Simulation summary

Ca2Ti2As2OCl2 (#139)
functional: MS-B86bl
calculated band gap: 0.0 eV

Mg4ZnSSe4 (#1)
functional: HSE06 hybrid DFT
calculated band gap: 3.5 eV